At the TASK level, O-deficient site (V_O) with added N close to the a-Al₂O₃/a-InGa₃Zn₂O₈ interface (0.3 Å into the amorphous InGa3Zn2O8 from interface 1) (remark: one site in one model; a metastable level in HSE06; includes a wider rearrangement of the stack; the same calculation in HSE06 missed its lab check) shows an E_t − E_v (+2/+1), a-InGa₃Zn₂O₈ of 1.41 eV.

According to TASK, O-deficient site (V_O) with added N close to the a-HfO₂/a-InGa₃Zn₂O₈ interface (1.0 Å into the amorphous HfO2 from interface 1) (remark: one site in one model; a metastable level in HSE06; includes a wider rearrangement of the stack; the same calculation in HSE06 missed its lab check) has an E_t − E_v (+3/+2), a-InGa₃Zn₂O₈ of 1.99 eV, an E_t − E_v (+2/+1), a-InGa₃Zn₂O₈ of 1.26 eV and an E_t − E_v (+1/0), a-InGa₃Zn₂O₈ of 1.68 eV.